Computed values

Hf-Mo compound Hf$_{4}$Mo [R$\bar{3}$m], in the Ta$_{4}$Mo lattice | HSE06 | theoretical band gap 0.00 eV
Sc5Sb4S [I4/m] | PBEsol | theoretical band gap 0.00 eV
Mg$_{2}$SnSiN$_{4}$ [I$\bar{4}$2m], -0.5% [001] uniaxial strain | LAK | theoretical band gap 2.13 eV
Mn2IrRh2PtAl2 [P-4m2] | HSE06 | theoretical band gap 0.00 eV